DFT results

At the Stillinger-Weber (force field) level, Cd6S5Se (R3m) shows a B_0 of 60 GPa.

At the PBEsol level, AgIr2Y2 (Immm) shows a B_0 of 129 GPa.

At the r2SCAN level, RhAu3 (Pm-3m) shows a B_0 of 176 GPa.

According to PET-OMat-S (machine-learned potential), ordered AgCuAl3.5In0.5 (Fmm2) has a B_0 of 79 GPa.